DFT results

PBEsol on r²SCAN+rVV10 geometries predicts that La-for-Hf substitution at the (110)-plane 180° ferroelectric domain wall in o-phase (Pca2_1) Hf0.5Zr0.5O2 (with the tetragonal pattern reversed and the polar layers in register, cations ordered in planes that alternate along c, charge -1, defect at (0.5, 0.5, 0) of the non-polar parent's cell, one defect per 74 Å² of wall) (remark: not checked against measurements; uncorrected for its images' field, which can attract the wall) has a domain-wall binding energy of the defect (positive = bound) of 0.320 eV and a magnitude of the defect energy difference between the two domains of 0.000 eV.
optB88-vdW//rev-vdW-DF2 predicts that CCHCHCCHC* → CCHCHC* + CHC* on Rh(111) precovered with 3.0 I atoms/nm² (simulation cell of 1.01 nm² in the surface plane) (remark: not checked against measurements) has a reaction energy for separately adsorbed reactants and products of 0.27 eV.
GGA-PBEsol predicts that the vacancy-mediated jump of one Ir solute atom into an adjacent vacant Ru site in Ru (space group No. 194) (2.7 Å hop along (1, 1, 0) in fractional coordinates) (remark: not checked against measurements) has a migration energy E_m of 2.66 eV.
HSE06 hybrid DFT predicts that oxygen vacancy (V_O) in amorphous indium gallium zinc oxide with In:Ga:Zn = 5:1:6 (averaged over 7 sites with 2 In and 2 Zn around the O site) (remark: a learned potential made the glass; probably too shallow; leaves out levels buried in the valence band; some of its traps are shallow in r2SCAN, and may ionise in a larger cell) has an occupied defect Kohn–Sham eigenvalue relative to the CBM, charge 0 of -0.86 eV.
PBEsol (partly with r²SCAN force constants) + T-matrix and Boltzmann transport gives substitutional B on the Be site in alpha-BeO (charge +1, defect conc. 1E20 cm-3, w/o free-carrier scattering) (remark: the same calculation in r2SCAN missed its lab check on dopants that give free carriers; the defect's scattering is probably a little low) an average phonon-defect scattering rate at 3 THz due to force-constant changes only of 0.040 ns⁻¹, an average phonon-defect scattering rate at 4 THz due to force-constant changes only of 0.17 ns⁻¹, an average phonon-defect scattering rate at 6 THz due to force-constant changes only of 1.3 ns⁻¹, an average phonon-defect scattering rate at 8 THz due to force-constant changes only of 6.0 ns⁻¹, an average phonon-defect scattering rate at 12 THz due to force-constant changes only of 45 ns⁻¹ and an average phonon-defect scattering rate at 16 THz due to force-constant changes only of 89 ns⁻¹.
rev-vdW-DF2 predicts that SiH adlayer on Si-terminated CoSi2(111) (simulation cell of 1.12 nm² in the surface plane) (remark: not checked against measurements) has an adlayer formation energy per adsorbate at 0.9/nm², with gaseous SiH4 and H2 as reference states of -0.69 eV, an adlayer formation energy per adsorbate at 2.7/nm², with gaseous SiH4 and H2 as reference states of -0.84 eV, an adlayer formation energy per adsorbate at 5.4/nm², with gaseous SiH4 and H2 as reference states of -0.72 eV, an adlayer formation energy per adsorbate at 8.1/nm², with gaseous SiH4 and H2 as reference states of -0.72 eV, an adlayer formation energy per adsorbate at 9.0/nm², with gaseous SiH4 and H2 as reference states of -0.64 eV and an adlayer formation energy per adsorbate at 9.9/nm², with gaseous SiH4 and H2 as reference states of -0.56 eV.
GGA-PBEsol predicts that BaPd2Sb2 (space group No. 139) (crystal structure from r2SCAN) (remark: without dispersion, so weakly bound layers or chains may lie too far apart) has a resistivity–mean free path product for transport along a, constant-λ approximation of 18.3 ×10⁻¹⁶ Ω m², a ρ₀λ product along c (constant mean free path approximation) of 13.1 ×10⁻¹⁶ Ω m² and a product of bulk resistivity and electron mean free path ρ_0λ (constant λ, conductivity averaged over directions) of 16.2 ×10⁻¹⁶ Ω m².
r²SCAN + T-matrix and Boltzmann transport gives a Cl interstitial defect in diamond (C) (charge state +1, free-carrier scattering neglected) (remark: this method missed its lab check on dopants that give free carriers) a threshold defect concentration (10% decrease in lattice thermal conductivity κ_lat, 300 K) of 1.2e+18 cm^-3 and a threshold defect concentration (50% decrease in lattice thermal conductivity κ_lat, 300 K) of 1.5e+19 cm^-3.